Simulation summary

Q: What does dielectric-dependent r²SCAN hybrid on r²SCAN geometries give for interstitial beryllium at the 30° Shockley partial with an boron core in cubic BAs (boron arsenide) (F-43m) (Burgers vector 1/6⟨112⟩, line along ⟨110⟩, glide plane (111), core structure: glide set, with its core atoms paired along the line, one defect per 13.5 Å of line) (remark: the same calculation in r2SCAN missed its lab check in Si)?
A: The defect–dislocation interaction energy at E_F = E_g/2 above the VBM, attraction counted as positive, charge 0 at the core and +2 in bulk is 2.82 eV.

Task: estimate the HSE06 on r²SCAN geometries result for substitutional Cu on the Ga site at the P core of the Lomer edge dislocation in cubic GaP (gallium phosphide) (F-43m) (Burgers vector 1/2⟨110⟩, line along ⟨110⟩, glide plane (001), core structure: 5/7 ring, one defect per 15.4 Å of line) (remark: the same calculation in r2SCAN missed its lab check in Si; includes the potential of a charged line, which depends on the cell; the crystal between the cell's cores is strongly sheared).
Answer: dislocation binding energy for a Fermi level 0.37 eV above the valence band maximum, positive if attractive 0.97 eV and dislocation binding energy for a Fermi level 1.59 eV above the valence band maximum, positive if attractive 1.38 eV

Task: estimate the DFT-r2SCAN result for O_i at the mixed-type threading dislocation (b = a+c) in hexagonal GaN (gallium nitride) (P63mc) (b = (1/3)⟨11-23⟩, u = [0001], gliding on (1-100), lowest-energy core of those found, linear defect density 1/(10.4 Å)) (remark: this method missed its lab check in Si; the core shifts or is rebuilt, so it depends on the defects' spacing; may not be converged with the cell's size).
Answer: defect–dislocation interaction energy at E_F = E_g/2 above the VBM, attraction counted as positive, charge +1 at the core and 0 in bulk 4.26 eV, segregation energy to the dislocation for charge state +1, sign chosen so that positive means attraction 4.44 eV, segregation energy to the dislocation for charge state 0, sign chosen so that positive means attraction 3.58 eV and segregation energy to the dislocation for charge state -2, sign chosen so that positive means attraction 4.88 eV

Q: What does DFT-PBEsol give for B on an interstitial site at the 90° (edge) 1/2⟨111⟩ dislocation in cubic Nb (niobium) (Im-3m) (b = 1/2⟨111⟩, ξ ∥ ⟨112⟩, (110) glide plane, defect repeated periodically every 8.0 Å along the line) (remark: the same calculation in r2SCAN missed its lab check in other metals)?
A: The dislocation binding energy E_b (E_b > 0 means attraction) is 0.99 eV.

Q: What does dielectric-dependent r²SCAN hybrid on r²SCAN geometries give for the Zn vacancy at the threading edge (a-type) dislocation in ZnO (P63mc) (Burgers vector 1/3⟨11-20⟩, line along [0001], glide plane (1-100), core structure: 8 ring, one defect per 10.4 Å of line) (remark: the same calculation in r2SCAN missed its lab check in Si; the core shifts or is rebuilt, so it depends on the defects' spacing)?
A: The defect–dislocation interaction energy at E_F = E_g/2 above the VBM, attraction counted as positive, charge -1 at the core and -2 in bulk is 2.47 eV.

Task: estimate the DFT-r2SCAN result for Cl_C at the C core of the basal-plane 30° Shockley partial dislocation in hexagonal SiC (silicon carbide) (P63mc) (4H polytype, Burgers vector 1/3⟨1-100⟩, line along ⟨11-20⟩, glide plane (0001), core structure: glide set, with its core atoms paired along the line, one defect per 12.3 Å of line) (remark: this method missed its lab check in Si).
Answer: defect–dislocation interaction energy at E_F = E_g/2 above the VBM, attraction counted as positive, charge +1 at the core and +3 in bulk 3.97 eV, segregation energy to the dislocation for charge state +2, sign chosen so that positive means attraction 3.32 eV and segregation energy to the dislocation for charge state +1, sign chosen so that positive means attraction 4.53 eV

Q: What does RPBE on PBEsol geometries give for substitutional Au on the Ag site at the 1/2⟨110⟩ edge dislocation in cubic Ag (silver) (Fm-3m) (b = 1/2⟨110⟩, ξ ∥ ⟨112⟩, (111) glide plane, defect repeated periodically every 9.9 Å along the line) (remark: the same calculation in r2SCAN missed its lab check; only the best place tried, as it's hardly bound or is repelled)?
A: The dislocation binding energy E_b (E_b > 0 means attraction) is 0.02 eV.

Task: estimate the DFT-r2SCAN result for Ga_As at the As core of the perfect 60° dislocation in cubic GaAs (gallium arsenide) (F-43m) (Burgers vector 1/2⟨110⟩, line along ⟨110⟩, glide plane (111), core structure: glide set, with a 5/7 ring and a single period, one defect per 16.0 Å of line) (remark: this method missed its lab check in Si).
Answer: defect–dislocation interaction energy at E_F = E_g/2 above the VBM, attraction counted as positive, charge 0 at the core and -1 in bulk 1.96 eV, segregation energy to the dislocation for charge state +1, sign chosen so that positive means attraction 2.62 eV and segregation energy to the dislocation for charge state 0, sign chosen so that positive means attraction 2.23 eV

Task: estimate the HSE06 on r²SCAN geometries result for As substituting for In at the In core of a 90° Shockley partial in cubic InP (indium phosphide) (F-43m) (Burgers vector 1/6⟨112⟩, line along ⟨110⟩, glide plane (111), core structure: glide set, with the double-period reconstruction, one defect per 16.7 Å of line) (remark: the same calculation in r2SCAN missed its lab check in Si; includes the potential of a charged line, which depends on the cell).
Answer: binding energy of the defect to the dislocation, positive for attraction, Fermi level 64% of the way from VBM to CBM, charge state +2 at the core vs +1 in the bulk 1.95 eV, segregation energy to the dislocation for charge state +2, sign chosen so that positive means attraction 2.19 eV and segregation energy to the dislocation for charge state +1, sign chosen so that positive means attraction 1.63 eV

Task: estimate the DFT-r2SCAN result for Rh_Si at a 60-degree perfect dislocation in cubic Si (silicon) (Fd-3m) (Burgers vector 1/2⟨110⟩, line along ⟨110⟩, glide plane (111), core structure: glide set, with a 5/7 ring and its core atoms paired along the line, one defect per 15.4 Å of line) (remark: this method missed its lab check; the clean dislocation would itself be charged).
Answer: defect–dislocation interaction energy at E_F = E_g/2 above the VBM, attraction counted as positive, charge -1 at the core and +1 in bulk 1.13 eV

Q: What does DFT-r2SCAN give for substitutional As on the N site at a mixed-type threading dislocation with b = a + c in hexagonal AlN (aluminum nitride) (P63mc) (b = (1/3)⟨11-23⟩, u = [0001], gliding on (1-100), lowest-energy core of those found, linear defect density 1/(10.0 Å)) (remark: this method missed its lab check in Si; the core shifts or is rebuilt, so it depends on the defects' spacing; may not be converged with the cell's size)?
A: The dislocation binding energy for a Fermi level 0.9 eV above the valence band maximum, positive if attractive is 5.81 eV and the dislocation binding energy for a Fermi level 3.58 eV above the valence band maximum, positive if attractive is 5.29 eV.

Task: estimate the DFT-r2SCAN result for Ga substituting for Al at the Al core of a 30° Shockley partial in cubic AlSb (aluminum antimonide) (F-43m) (Burgers vector 1/6⟨112⟩, line along ⟨110⟩, glide plane (111), core structure: glide set, with its core atoms paired along the line, one defect per 17.5 Å of line) (remark: this method missed its lab check in Si).
Answer: dislocation binding energy for a Fermi level 0.14 eV above the valence band maximum, positive if attractive 0.21 eV and dislocation binding energy for a Fermi level 1 eV above the valence band maximum, positive if attractive 0.21 eV

Task: estimate the HSE06 on r²SCAN geometries result for Zn on Ga's site at the Ga core of the 90° Shockley partial in GaSb (F-43m) (Burgers vector 1/6⟨112⟩, line along ⟨110⟩, glide plane (111), core structure: glide set, with the double-period reconstruction, one defect per 17.3 Å of line) (remark: the same calculation in r2SCAN missed its lab check in Si; only the best place tried, as it's hardly bound or is repelled; includes the potential of a charged line, which depends on the cell; an electronic state is unsure).
Answer: segregation energy to the dislocation for charge state -1, sign chosen so that positive means attraction -0.04 eV

Task: estimate the DFT-r2SCAN result for Pb on Ge's site at the perfect screw dislocation in Ge (Fd-3m) (Burgers vector 1/2⟨110⟩, line along ⟨110⟩, core structure: glide set, reconstructed with a double period, one defect per 16.1 Å of line) (remark: this method missed its lab check in Si; the clean core has a lower form, which was corrected for).
Answer: dislocation binding energy for a Fermi level 0.05 eV above the valence band maximum, positive if attractive 0.34 eV and dislocation binding energy for a Fermi level 0.15 eV above the valence band maximum, positive if attractive 0.34 eV

Task: estimate the DFT-r2SCAN result for B_Al at the As core of the 30° Shockley partial dislocation in cubic AlAs (aluminum arsenide) (F-43m) (Burgers vector 1/6⟨112⟩, line along ⟨110⟩, glide plane (111), core structure: glide set, with its core atoms paired along the line, one defect per 16.1 Å of line) (remark: this method missed its lab check in Si).
Answer: segregation energy to the dislocation for charge state 0, sign chosen so that positive means attraction 0.31 eV

Q: What does DFT-PBEsol give for Hf substituting for Ta at a ⟨100⟩ edge dislocation in cubic Ta (tantalum) (Im-3m) (b = ⟨100⟩, line direction ⟨011⟩, slip plane (011), defect spacing of 9.3 Å along the line) (remark: the same calculation in r2SCAN missed its lab check)?
A: The dislocation binding energy E_b (E_b > 0 means attraction) is 1.06 eV.

Q: What does DFT-PBEsol give for He interstitial at the (1/2)⟨110⟩ dislocation of 60° character in cubic Pt (platinum) (Fm-3m) (b = 1/2⟨110⟩, ξ ∥ ⟨110⟩, (111) glide plane, defect repeated periodically every 8.3 Å along the line) (remark: the same calculation in r2SCAN missed its lab check in other metals)?
A: The dislocation binding energy E_b (E_b > 0 means attraction) is 2.25 eV.

Task: estimate the DFT-PBEsol result for the Au vacancy at the 1/2⟨110⟩ 60° dislocation in Au (Fm-3m) (Burgers vector 1/2⟨110⟩, line along ⟨110⟩, glide plane (111), one defect per 8.7 Å of line) (remark: the same calculation in r2SCAN missed its lab check in other metals).
Answer: dislocation binding energy E_b (E_b > 0 means attraction) 0.08 eV

Q: What does DFT-r2SCAN give for interstitial Na at the perfect screw dislocation in ZnTe (F-43m) (Burgers vector 1/2⟨110⟩, line along ⟨110⟩, lowest core structure found, one defect per 17.3 Å of line) (remark: this method missed its lab check in Si; the core shifts or is rebuilt, so it depends on the defects' spacing)?
A: The dislocation binding energy for a Fermi level 0.12 eV above the valence band maximum, positive if attractive is 0.76 eV and the dislocation binding energy for a Fermi level 1.45 eV above the valence band maximum, positive if attractive is 1.36 eV.

Q: What does dielectric-dependent r²SCAN hybrid on r²SCAN geometries give for O on S's site at the S core of the 30° Shockley partial in ZnS (F-43m) (Burgers vector 1/6⟨112⟩, line along ⟨110⟩, glide plane (111), core structure: glide set, unreconstructed, one defect per 15.2 Å of line) (remark: the same calculation in r2SCAN missed its lab check in Si)?
A: The segregation energy to the dislocation for charge state 0, sign chosen so that positive means attraction is 0.75 eV.

Task: estimate the r²SCAN on PBEsol geometries result for Sn substituting for Mo at a ⟨100⟩ edge dislocation in cubic Mo (molybdenum) (Im-3m) (b = ⟨100⟩, line direction ⟨011⟩, slip plane (011), defect spacing of 8.9 Å along the line) (remark: this method missed its lab check in other metals).
Answer: dislocation binding energy E_b (E_b > 0 means attraction) 1.45 eV